[DFT (r2SCAN)] orthorhombic Ba₃Ga₂Si₂ in #71: states at the Fermi level = 0.35 per eV per atom
[r2SCAN+rVV10] monoclinic Cs₂SnI₄Br₂ in #12: field gradient Vzz (I) = 56.1 ×10²¹ V/m², field gradient's asymmetry (I) = 0.00, quadrupole coupling size (I) = 934 MHz, highest NQR line (I) = 280 MHz, field gradient Vzz (Br) = 36.6 ×10²¹ V/m², field gradient's asymmetry (Br) = 0.01
[DFT (r2SCAN)] monoclinic La₆Pt₂In in #12: electrons per atom (filled shells, La 5d) = 2.3, band centre from the Fermi level (filled shells, La 5d) = -1.62 eV, electrons per atom (filled shells, La 4f) = 0.2, band centre from the Fermi level (filled shells, La 4f) = -1.47 eV, electrons per atom (filled shells, Pt 5d) = 8.8, band centre from the Fermi level (filled shells, Pt 5d) = -3.54 eV
[r2SCAN+U+rVV10] trigonal Rb₃Cr₂SnBr₉ in #164: plasma frequency = 1.41 eV, rms Fermi velocity = 4.83 ×10⁵ m/s, resistivity times mean free path = 126 ×10⁻¹⁶ Ω m², lowest plasma frequency = 1.22 eV, highest plasma frequency = 1.49 eV, resistivity times mean free path along best axis = 113 ×10⁻¹⁶ Ω m²